formula & symmetry & functional & bulk modulus [GPa] \\
\hline
Zn8Se3STe4 & I-4m2, no. 119 & Stillinger-Weber (force field) & 79 \\